First-principles data

When Pb₃As₂ in R3̄m is calculated with optB86b-vdW, the magnetic moment per atom is 0.00 μB/atom.
When GaGe₂Si₄As in Pmm2 is calculated with r²SCAN, the magnetic moment per atom is 0.00 μB/atom.